Simulation summary

Compound, Space group, Method, Remark, Mixing enthalpy with respect to I-4 Cd4FeOSe4 and I-4 Cd4FeOTe4 [meV/atom]
Cd4FeOTe2Se2, C2, SCAN+rVV10, doubtful: it includes the strain energy of another functional's geometry, -9.396